Calculated properties

| Formula | Symmetry | Case | Functional | Remark | E_form [eV] |
|---|---|---|---|---|---|
| In3GaAl4N8 | P3m1 | neutral Li interstitial, 48-atom cell, from the pure elements | r²SCAN+rVV10 | - | 1.78 |
| ordered MoSi₀.₅Ge₁.₅ | Cm | neutral V(Si) defect, 36-atom cell, from the pure elements | r²SCAN+SOC | doubtful: it includes the strain energy of another functional's geometry | 2.24 |